We ran SevenNet-0+D3(BJ) (machine-learned potential) on the (11-20) AgF₂H surface in R-3m, #166 (5.5 Å film) and found that its surface energy σ is 0.31 J/m2. We ran HSE06 hybrid DFT on Y₂Rh₄AlGe₃ in P-4m2, #115 and found that its compression modulus is 152 GPa.